- ordered Mg0.2Hg0.2Zn0.6S0.6Te0.4 [Cm, no. 8]: PBEsol electron band mass 0.11 m_e